compound; symmetry; method; result
As₂Ni₇Sb; #139; r²SCAN; "average Bader volume per Ni atom 11.7 Å^3; average Bader volume per Sb atom 16.9 Å^3; average Bader volume per As atom 15.2 Å^3"
CrIr2Pt; P4/mmm; r²SCAN; DOS at the Fermi level 0.75 per eV per atom